compound	symmetry	system	functional	remark	H2O dissociation barrier from the adsorbed state, with energies and relaxed structures from a machine-learned interatomic potential [eV]	H2O dissociation TS energy from a machine-learning potential on structures it optimized [eV]
TiNb2C2	R-3m	(0001)-oriented surface	PET-MAD, on structures that it relaxed and DFT didn't	on (0001), nearest to Nb	0.27	-0.46